compound, space group, method, remark, ΔE_f [eV atom⁻¹]
ordered PtS₀.₂₅Se₁.₇₅, "P3m1, No. 156", r²SCAN, doubtful: it includes the strain energy of another functional's geometry, -0.44